Simulation summary

## (110) tetragonal ordered Ga₀.₂Al₀.₈N surface (I4/m), 13.7 Å film
r2SCAN+D4 results
electron affinity: 2.37 eV

## rhombohedral Mg₅Al₉ (R-3m), Al_Mg⁰ (16-fold site), 56-atom cell
GGA-PBEsol results
density of states within about 0.4 eV of the Fermi level: 0.413 states/eV per atom

## SbTeCl, V_Sb⁰ in a sheet, 36-atom cell
r²SCAN results
remark: doubtful
ionization energy: 5.40 eV

## (001) tetragonal NbW surface (P4/nmm), 19.4 Å film
r²SCAN results
calculated band gap: 0.00 eV